r²SCAN+rVV10 gives Cs3Dy2ScTe6 (C2/m) an E_form of -1.60 eV/atom.